DFT results

When Co1 Cu3 F12 K2 [P1̄] is calculated with r²SCAN+U, the absolute value of the nuclear quadrupole coupling constant of cobalt is 109 MHz and the highest nuclear quadrupole resonance frequency of cobalt is 23.2 MHz.
When Sr2Pd4Sn3Bi [P-4m2] is calculated with r2SCAN meta-GGA, the absolute value of the nuclear quadrupole coupling constant of bismuth is 449 MHz and the highest nuclear quadrupole resonance frequency of bismuth is 74.8 MHz.